With hybrid DFT (HSE06), we obtain for C substituting for Ge at the NiGe(101)/Ge(111) interface (1.79 x 10^14 cm^-2) (remark: another sort of site lies lower; a coarse k-mesh; a lone dopant may differ; an idealized interface; the same calculation in r2SCAN failed its lab check) a change in n-type Schottky barrier height (doped − undoped) of 0.13 eV. With DFT (r2SCAN), we obtain for tin substitution for indium at the TiN(001)/InP(001) interface (0.72 x 10^14 cm^-2) (remark: the Fermi level reaches a band edge; an idealized interface; this method failed its lab check on Si and Ge) a change in n-type Schottky barrier height (doped − undoped) of -0.16 eV. With DFT (r2SCAN), we obtain for C_N at the Pd(001)/GaN(0001) interface (1.42 x 10^14 cm^-2) (remark: a lone dopant may differ; an idealized interface; this method failed its lab check on Si and Ge) a change in n-type Schottky barrier height (doped − undoped) of -0.02 eV. With hybrid DFT (HSE06), we obtain for W substituting for Ti at the Ti5Si3(0001)/Si(111) interface (1.95 x 10^14 cm^-2) (remark: an idealized interface; the same calculation in r2SCAN failed its lab check) a change in n-type Schottky barrier height (doped − undoped) of -0.06 eV. Calculations on B substituting for Si at the Er3Si5(11-21)/Si(001) interface (1.69 x 10^14 cm^-2) with hybrid DFT (HSE06) (remark: another sort of site lies lower; a coarse k-mesh; a lone dopant may differ; an idealized interface; the same calculation in r2SCAN failed its lab check) yield a change in n-type Schottky barrier height (doped − undoped) of -0.02 eV. Calculations on Sb in place of Si at the interface of MoSi2(001) on Si(110) (1.59×10¹⁴ per cm²) with DFT (r2SCAN) (remark: an idealized interface; this method failed its lab check) yield a change in n-type Schottky barrier height (doped − undoped) of -0.17 eV. Calculations on Zr substituting for Co at the sevenfold-coordinated CoSi2(001)/Si(001) interface (1.69 x 10^14 cm^-2) with DFT (r2SCAN) (remark: another sort of site lies lower; a lone dopant may differ; an idealized interface; this method failed its lab check) yield a change in n-type Schottky barrier height (doped − undoped) of -0.28 eV. Calculations on B substituting for Ge at the NiGe(010)/Ge(001) interface (1.55 x 10^14 cm^-2) with DFT (r2SCAN) (remark: the Fermi level reaches a band edge; an idealized interface; this method failed its lab check) yield a change in n-type Schottky barrier height (doped − undoped) of 0.04 eV. With DFT (r2SCAN), we obtain for substitutional Mg on the Ga site at the TiN(111)/GaN(10-10) interface (0.76 x 10^14 cm^-2) (remark: an idealized interface; this method failed its lab check on Si and Ge) a change in n-type Schottky barrier height (doped − undoped) of 0.20 eV. Calculations on lanthanum substitution for cobalt at the CoSi2(001)/Si0.5Ge0.5(001) interface (1.62 x 10^14 cm^-2) with hybrid DFT (HSE06) (remark: another sort of site lies lower; a lone dopant may differ; an idealized interface; the same calculation in r2SCAN failed its lab check) yield a change in n-type Schottky barrier height (doped − undoped) of -0.12 eV. Calculations on Zn_Ga at the Pt(311)/GaN(10-10) interface (0.67 x 10^14 cm^-2) with DFT (r2SCAN) (remark: an idealized interface; this method failed its lab check on Si and Ge) yield a change in n-type Schottky barrier height (doped − undoped) of 0.08 eV. Calculations on Zr substituting for Ni at the NiSi(001)/Si(001) interface (0.56 x 10^14 cm^-2) with DFT (r2SCAN) (remark: another sort of site lies lower; an idealized interface; this method failed its lab check) yield a change in n-type Schottky barrier height (doped − undoped) of -0.05 eV.